Computed values

Calculations on the Zn_Ag defect (site 3 of 3) in dyscrasite (Ag₃Sb) [Pmm2] (substitution level 1/24) with LDA yield an average of the 12 shortest interatomic distances from the doping site of 2.938 Å and an atomic volume change ΔΩ/Ω_0 of -0.192 %.
Calculations on the (110) face of B2 MgAu [Pm3̄m] (13.8 Å thick film) with PBE+D3 (remark: doubtful: it includes the strain energy of another functional's geometry) yield a specific surface energy of 1.54 J m⁻².
Calculations on the neutral Ti_Mn defect in pyrophanite (TiMnO₃) (supercell size: 40 atoms, reference: pure elements) with vdW-DF (remark: doubtful: it includes the strain energy of another functional's geometry) yield a formation enthalpy of -1.88 eV.
With PBE, we obtain for the (11-20) surface of Zn5S3Se2 [R3m] (5.9 Å film) a calculated direct band gap of 2.341 eV.
With PBEsol, we obtain for a neutral O vacancy (site 6 of 6) in MgZnO2 [P3m1] (36-atom cell) a mean outward NN displacement Δr around the defect of -0.225 Å and a maximum change in position of a host atom of 0.313 Å.
Calculations on a sheet of InSbSe3 [R3m] (2 layers) with r2SCAN+D3(BJ) (remark: doubtful) yield a CBM depth below vacuum of 5.45 eV.
With PBE, we obtain for the neutral Bᵢ defect in half-Heusler BiPtY (supercell size: 24 atoms, reference: pure elements) (remark: doubtful: it includes the strain energy of another functional's geometry) a formation enthalpy of 3.50 eV.
Calculations on the Cl_O defect in WBaO₄ [C2/c] (substitution level 1/16) with PBEsol (remark: doubtful: it relaxed to a cell whose proportions differ from the given one's by over 8%) yield a total magnetic moment per cell of 1 μ_B and a maximum local spin moment of 0.659 μ_B.
With r2SCAN, we obtain for the N_O defect in Cr₂ZnO₄ [I4₁/amd] (substitution level 1/16) a total magnetic moment per cell of 1 μ_B and a maximum local spin moment of 2.406 μ_B.
With GLLB-SC, we obtain for Sb₇AsS₁₂ [Pm] (remark: doubtful) an orientationally averaged effective hole mass (harmonic average) of 0.812 m_e.
With PBEsol, we obtain for NbRuO₄ [Cmmm] a density of states N(E) averaged over approximately E_F ± 0.4 eV of 0.652 states/eV per atom.
Calculations on TaNbN [P4/nmm] with PET-MAD-S 1.6 (machine-learned potential) yield a bulk modulus of 244 GPa.
Calculations on Sr2SnZrO6 [I4/m] with r2SCAN yield an enthalpy of formation of -3.09 eV per atom.
With r2SCAN, we obtain for the (111) surface of VIr3 [Pm-3m] (11.0 Å film) a specific surface energy of 2.75 J m⁻².
Calculations on a neutral Pd vacancy in PdNiAs [P31m] (27-atom cell) with r2SCAN yield a density of states N(E) averaged over approximately E_F ± 0.4 eV of 0.546 states/eV per atom.
With TPSS, we obtain for Sn₂CuPd [R3] a density of states N(E) averaged over approximately E_F ± 0.4 eV of 0.390 states/eV per atom.
Calculations on ordered MgGe₀.₅Sn₀.₂₅Si₀.₂₅N₂ [P1] with PET-MAD-S 1.6 (machine-learned potential) yield an enthalpy of formation of -0.84 eV per atom.
With PBEsol, we obtain for In7As6Sb [I-4m2] a bulk modulus of 53 GPa.
Calculations on the neutral Al_In defect (next to 4 As) in ordered In₀.₆Al₀.₄P₀.₄As₀.₆ [Cm] (supercell size: 30 atoms, reference: pure elements) with MACE-MPA-0 (machine-learned potential) yield a formation enthalpy of -0.66 eV.
Calculations on the neutral V_In defect (2-fold site) in In₉Co₂K [P6/mmm] (supercell size: 24 atoms, reference: pure elements) with PET-OMat-S (machine-learned potential) yield a formation enthalpy of 1.30 eV.
With PBE, we obtain for the (112̄0) face of ordered In₀.₂Ga₀.₈Sb [R3m] (6.7 Å thick film) a specific surface energy of 0.42 J m⁻².
With WC, we obtain for the (112̄0) face of PtSeTe [P3m1] (9.8 Å thick film) a work function φ of 5.02 eV.
Calculations on Al substituting for Si (site 4 of 4) in IrPt2PdSi4 [Pm] (25% Al) with SCAN yield a density of states N(E) averaged over approximately E_F ± 0.4 eV of 0.221 states/eV per atom.
Calculations on the neutral V_Se defect in ordered Zn₀.₅Hg₀.₅S₀.₇₅Se₀.₂₅ [Pmm2] (supercell size: 32 atoms, reference: pure elements) with PET-OMAD-S+D3(BJ) (machine-learned potential) yield a formation enthalpy of 1.67 eV.